* TaN in P-62m, interstitial S, S takes a site of N and pushes that atom out, under 1 bar of S2, if no compound forms: PBEsol on rescaled r²SCAN geometries (remark: not checked against measurements; the small cell strains the interstitial, raising its energy) log₁₀ ceq (dissolved S atoms per host atom, T = 100 °C) -53.2, log₁₀ ceq (dissolved S atoms per host atom, T = 400 °C) -31.7, log₁₀ ceq (dissolved S atoms per host atom, T = 800 °C) -21.7
* gas-phase dissociative ionization e⁻ + V(NMe2) → V + NMe2⁺ (rearranged) + 2 e⁻: PBE0-D3(BJ)//ωB97X-D3(BJ) (remark: not checked against measurements; a ground state's spin is unsure) 0 K thermochemical limit for the reaction 9.19 eV
* short-circuited metal-insulator-metal stack (metal: Pt(111), insulator: wurtzite AlN(0001)), 8 cation planes thick, fcc Pt strained to fit the film, single domain, with 1/3 F added for each outermost cation at its top interface, polarized toward the top interface: PBEsol on r²SCAN+rVV10 geometries (remark: not checked against measurements; an electrode reconstructed) through-thickness electric field in the film (positive along P, negative against it) -2.9 MV/cm
* rhombohedral AlLaO3 in R-3c, point defect Zn(i): DFT (r2SCAN) (remark: this charge state isn't settled) net atomic charge of Zn from Bader analysis, defect charge state 0 0.89 e
* amorphous In-Ga-Zn oxide (In:Ga:Zn = 2:3:1), Zn atom (bonded to 4 O; to 3 O without the defect; 2.90 Å from the defect) at interstitial H (charge -1; as H on metal; nearest metals In at 1.7 Å, Zn at 2.7 Å, Zn at 2.9 Å, Ga at 3.3 Å and Ga at 3.8 Å): DFT (r2SCAN) (remark: not checked against measurements; a learned potential made the glass; usually not the lowest form at this charge; includes a lasting rearrangement of the glass; without the cell's charged background, about 0.2 eV higher per unit of positive charge; with the core hole its sign may differ) ΔEB(Zn 1s, initial state) with respect to the pristine-film Zn average -0.56 eV, initial-state Zn 1s core-level shift (CLS) from the same atom's binding energy in the pristine structure -0.67 eV
* the reaction Co(acac)3(g) + 4 SiH3Cl(g) → CoSi2(s) + 3 CH3CCH(g) + 2 SiCl2(g) + 6 CO(g) + 21/2 H2(g), acac: acetylacetonate: r²SCAN+rVV10//rev-vdW-DF2 (remark: this method missed its lab check, putting depositions too far uphill) ΔE_elec of reaction 18.37 eV, free energy change of the reaction at 200 °C, 1 bar of each gas 5.10 eV, free energy change of the reaction at 300 °C, 1 bar of each gas 2.74 eV, free energy change of the reaction at 400 °C, 1 bar of each gas 0.38 eV
* Si interstitial embedded within the layer of free-standing monolayer WSi2N4: dielectric-dependent range-separated hybrid r²SCAN (remark: such values missed their lab check) E(2+/1+) - E_VBM -0.09 eV, E_CBM - E(2+/1+) 3.35 eV, (+2/+1) transition level referenced to vacuum -5.89 eV
* cubic RuSi in Pm-3m, vacancy-mediated chromium diffusion, substitutional on the Si site, paired with V_Si: RPBE on r²SCAN geometries (remark: not checked against measurements) Eb(solute–vacancy), with Eb > 0 for attraction 0.06 eV
* Sn grain-boundary diffusion in fcc Rh along the Σ5 (310)[001] symmetric tilt boundary: RPBE (remark: the same calculation in r2SCAN missed its lab check) [001] diffusion activation energy, migration plus any defect formation 2.03 eV
* corundum (Al2O3), point defect Ta(Al), charge +1, spin 1/2, about C1 symmetry, nucleus: Al with 6 O at 1.84 to 1.99 Å, 3.54 Å from the atom with the most spin: r²SCAN on HSE06 geometries quadrupole coupling constant CQ(²⁷Al) -3.34 MHz, Voronoi spin population of the atom 0.006 electrons
* the reaction Al(C2H5)(Cp)* → Al(Cp)* + C2H5* on Al-terminated D023-ZrAl3(110): harmonic transition-state theory on optB88-vdW//rev-vdW-DF2 (remark: the same calculation in rev-vdW-DF2 missed its lab check on barriers; no saddle, as the path falls straight to the products) base-10 logarithm of the forward reaction rate constant in s⁻¹ at 200 °C 12.7, base-10 logarithm of the forward reaction rate constant in s⁻¹ at 300 °C 12.7, base-10 logarithm of the forward reaction rate constant in s⁻¹ at 400 °C 12.6, log10 of the reverse reaction rate per site in s⁻¹ at unit coverages and 300 °C 11.3
* tellurium-doped P6₃mc AlN with 1.39% substitution on the nitrogen sublattice (6.7×10²⁰ dopant atoms/cm³), periodic array of neutral dopants, undoped r2SCAN lattice, site symmetry m, no SOC: TASK on r²SCAN geometries (remark: not checked against measurements) computed average energy of the lowest majority-spin dopant band in the gap above the VB edge 0.68 eV, computed EIB,bottom − EV for the lowest majority-spin impurity band in the gap 0.48 eV, computed top of the lowest majority-spin impurity band in the gap above the valence band edge 0.89 eV, lowest in-gap impurity-band filling (majority spin) 100 %, localisation on the Te atom of the lowest majority-spin in-gap impurity band 40 %, share on Te's neighbours of the lowest majority-spin impurity band in the gap 6 %
* wurtzite GaN in P63mc, interstitial Mo, charge +1, spin 1/2, about C3v symmetry, nucleus: N with 4 Ga at 1.92 to 2.20 Å and 1 Mo at 2.25 Å, 2.25 Å from the atom with the most spin, mean of 3 alike: r²SCAN on HSE06 geometries (remark: in a test radical the isotropic part was over 25% off the all-electron value) isotropic hyperfine parameter A_iso of ¹⁴N 3.92 MHz, nitrogen-14 anisotropic hyperfine parameter (A∥ − a)/2 2.25 MHz
* additional phosphorus atom in the amorphous Ru46W28N26 matrix, atom relaxed after insertion at the largest voids, unweighted mean over sites: DFT (r2SCAN) (remark: this method missed its lab check; a learned potential made the glass; the glass settled further at some sites; single hops understate the barrier to diffusion) smallest single-jump activation barrier 0.96 eV, E_sol at the TS of the minimum-barrier hop (vs. bulk P) 0.16 eV
* gaseous Ta(OMe)4, name: tetramethoxotantalum: G0W0@ωB97X-D3(BJ)//ωB97X-D3(BJ) (remark: not checked against measurements) electron binding energy of occupied level 1, numbered downward from the highest with degenerate levels taken together 6.5 eV, electron binding energy of occupied level 2, numbered downward from the highest with degenerate levels taken together 9.9 eV, electron binding energy of occupied level 3, numbered downward from the highest with degenerate levels taken together 10.5 eV, electron binding energy of occupied level 4, numbered downward from the highest with degenerate levels taken together 10.6 eV, electron binding energy of occupied level 5, numbered downward from the highest with degenerate levels taken together 11.3 eV, electron binding energy of occupied level 6, numbered downward from the highest with degenerate levels taken together 11.7 eV
* amorphous gallium zinc oxide with an atomic Ga:Zn ratio of 5:1, Zn atom (bonded to 4 O; 3.72 Å from the defect) at an O vacancy (charge 0; the missing O was bonded to 1 Ga and 2 Zn; nearest metals Ga at 1.5 Å, Zn at 1.6 Å, Zn at 2.5 Å, Ga at 3.2 Å and Ga at 3.5 Å): DFT (r2SCAN) (remark: not checked against measurements; a learned potential made the glass; with the core hole its sign may differ) ΔEB(Zn 1s, initial state) with respect to the pristine-film Zn average -0.30 eV, initial-state Zn 1s core-level shift (CLS) from the same atom's binding energy in the pristine structure 0.19 eV
* reaction Al(CH3CH(CH2)CH3)2(iPr-amd)* → Al(CH3CH(CH2)CH3)2* + iPr-amd* on Al/Cu-terminated θ-CuAl2(101), iPr-amd: N,N'-diisopropylacetamidinate: RPBE//rev-vdW-DF2 (remark: this method puts whole depositions too far uphill) ΔrE for separately adsorbed species -0.52 eV
* a Ga vacancy near the interface of pseudomorphic In0.5Ga0.5As on InP(001), 5.2 Å into the In0.5Ga0.5As from interface 1, at a site bonded to 4 As: hybrid DFT (HSE06) (remark: one site in one model; the defect moves or rebonds away from this site; this method missed its lab check) isotropic 69Ga hyperfine splitting constant of the atom bearing the most spin density, in the 0 charge state 1987.5 MHz
* solution-phase oxidation of the Si-Si linkage of Si(OH)3-Si(GeH3)3 (a molecular cluster representing SiGe) by CH3C(O)OOH in water, 3 more waters included explicitly, 1 mol dm⁻³ etchant, oxidation proceeds stepwise: ωB97M-V/SMD//B3LYP-D4 (remark: this method missed its lab check) ΔE‡_elec(gas) contribution to ΔG‡ (25 °C) 22.8 kJ/mol, implicit solvation contribution to the free energy barrier at 25 °C -15.8 kJ/mol, vibrational zero-point term in the activation Gibbs energy at T = 25 °C 3.0 kJ/mol, thermal enthalpy part of the Gibbs energy barrier at 25 °C -2.7 kJ/mol, -TΔS term in the Gibbs free energy barrier at 25 °C 64.2 kJ/mol
* HfZrO4 in Pc, F on O's site, on the O site with 1 Hf + 2 Zr neighbours at a mean 2.11 Å, net spin 1 μB at charge 0 and 0 μB at charge -1: DFT (r2SCAN) (remark: one charge would lose its carrier to a band; the host also self-traps holes; such energies were too low in their lab check) Eem for hole capture at q = -1 (vertical, if radiative) 3.34 eV
* monoclinic HfO2 in P21/c, Te on O's site, charge +1, spin 1/2, on the O site with 3 Hf at a mean 2.08 Å, about C1 symmetry, nucleus: O with 4 Hf at 2.17 to 2.26 Å, 2.85 Å from the atom with the most spin: DD-PBE0 on HSE06 geometries (remark: this charge is never the stable one) isotropic hyperfine interaction with the oxygen-17 nucleus -31.5 MHz, anisotropic part b of the ¹⁷O hyperfine interaction (A∥ = a_iso + 2b) -7.99 MHz, ¹⁷O NQCC -0.63 MHz, Voronoi spin population of the atom 0.061 electrons
* beta-Si3N4, point defect Pd(Si), charge 0, spin 1, about C1 symmetry, nucleus: Si with 4 N at 1.68 to 1.74 Å, 3.07 Å from the atom with the most spin: PBEsol on HSE06 geometries (remark: the ground state is unsure; the isotropic part lacks core polarization) isotropic hyperfine interaction with the ²⁹Si nucleus -0.05 MHz, anisotropic HF interaction constant b for ²⁹Si (defined by A∥ = a + 2b) -0.52 MHz
* monoclinic Al7GaN8 in Cm, point defect Ar(i), ordered alloy: hybrid DFT (HSE06) (remark: the carriers may be the host's own; a lower state may be missing; a charge may not be stable; this method missed its lab check on levels) ZPL energy for electron capture by the +1 charge state 4.01 eV, Franck–Condon shift for electron capture at charge +1 1.18 eV, average phonon energy ⟨ħω⟩ for electron trapping at a defect of charge +1 80 meV, HR factor S, lower limit (e⁻ capture, charge state +1) 14.8, classical barrier for electron capture by multiphonon emission at a center of charge +1 1.69 eV, PL peak position for radiative electron capture by the +1 charge state 2.83 eV
* H2 on Ir(211) in the presence of preadsorbed acac (2.2 ligands/nm²), 1.82 nm² cell, acac: acetylacetonate: rev-vdW-DF2 (remark: this method missed its lab check on clean surfaces; it may split as it lands) adsorption energy E_ads (negative = bound) -0.10 eV
* amorphous In-Ga-Zn oxide (In:Ga:Zn = 1:2:1), nearest metal to an H on metal at an O vacancy holding one H (charge -1; with two electrons trapped on metals): LAK ΔSCF on r²SCAN geometries (remark: not checked against measurements; a learned potential made the glass; without the cell's charged background, about 0.2 eV higher per unit of positive charge; some sites may ionize in a larger cell; most sites are probably less stable than at charge +1) avg. ΔBE(In 3d) (4 In sites, vs. mean In BE of the defect-free film) -0.02 eV, lowest shift in In 3d core-electron binding energy (ΔCEBE) among 4 indium sites, measured from the indium mean in the defect-free film -0.13 eV, In 3d BE shift vs. the defect-free film's In mean (highest of 4 sites occupied by In) 0.11 eV
* OH-terminated α-cristobalite SiO2(101) with 4.9 single Si-OH groups per nm², band of the Si-O stretch of OH bonded to Hf and Si (one mode per cell) at the reacting site before the step O-HfCl3* + H2 → O-HfHCl2* + HCl (earlier: HfCl4 binds at O-H and loses Cl as HCl), A_cell = 1.6 nm²: HSE06-D3(BJ) d_avg of the bonds involved in the stretching mode 1.672 Å
* bixbyite In2O3 in Ia-3, Fe on In's site, S6-symmetric In site, charge +1, 4 unpaired electrons: DFT (r2SCAN) iron–oxygen distance for the 2 closest oxygen neighbors 1.91 Å, longitudinal force constant ΦL(Fe–O) for the 2 O atoms nearest to Fe 4.5 eV/Å², iron–oxygen separation for the 3rd to 4th closest neighbouring oxygen atoms 1.93 Å, spring constant for stretching between iron and the 3rd to 4th closest oxygen atoms 3.9 eV/Å², Fe–O distance (5th to 6th nearest O atoms) 2.15 Å, Fe–O stretching force constant for the 5th to 6th nearest O atoms -0.3 eV/Å²
* (Zn, Hf)-codoped w-AlN with Zn on 16.7% and Hf on 16.7% of cation sites, -1% biaxially strained (0001) film, disorder represented by a single Al32Zn8Hf8N48 SQS, concerted polarization flip through the flat-layered hexagonal structure: DFT-PBEsol (remark: the same calculation in r2SCAN+rVV10 missed its lab check; real films switch at far lower fields) intrinsic Ec from the steepest slope of the path (forward) 29.3 MV/cm, intrinsic coercive field from the maximum slope of the switching path, backward 29.3 MV/cm
* reaction Ti(CH3)2Cp2* + H* → Ti(CH3)2(Cp)* + CpH* on Si/Ti-terminated Ti5Si3(0001): RPBE//rev-vdW-DF2 (remark: the program warned about an electronic state; a much lower path may exist; only an estimate, as no saddle converged) ETS − EIS, with the reactants adsorbed separately as the initial state 2.33 eV
* amorphous Si2N2O slab with 1.7 NH2/nm², 3.4 OH/nm² and 3.4 NH/nm² on its surface, S atom (in CH3O3S, which has no bond to the surface; bonded to 3 O and C; accepting an H bond from N) of reacted MeSO3H (split into CH3O3S (with no bond to the surface) and H (on N)), adsorption density 0.85 nm⁻²: r²SCAN ΔSCF on r²SCAN+rVV10 geometries (remark: not checked against measurements; one small patch, and a learned potential made the glass; the surface is metastable, as it has a lower form; other products may be lower) S 2p3/2 CLS (ref.: S bonded to 3 O and C in MeSO3H gas) -2.35 eV, initial-state part of the S 2p3/2 shift (relative to S bonded to 3 O and C in gaseous MeSO3H) -1.15 eV, final-state (screening) part of the S 2p3/2 shift (relative to S bonded to 3 O and C in gaseous MeSO3H) -1.20 eV
* cubic CoSi in P2_13, B20 structure, [110] uniaxial tensile loading, lateral stresses relaxed to zero: DFT (r2SCAN) (remark: this method missed its lab check) ideal strength in tension (first peak of the true stress vs. strain curve) 26.5 GPa, theoretical strength as a fraction of the modulus of elasticity E 0.078
* crystalline InGaZnO4 (R3m) containing 7.7×10²⁰ cm⁻³ of substitutional W on 6.25% of the Zn positions, Ga and Zn in different layers, q = 0 dopant with periodic images, r2SCAN lattice of the undoped host, site point group 3m, no SOC: DFT (r2SCAN) (remark: not checked against measurements) Fermi energy referenced to the CBM (RBA, dopant-free host, same electron density) 1.415 eV, rigid-band density of states at the Fermi level of the undoped host at the same electron concentration 2.2e+21 per eV per cm³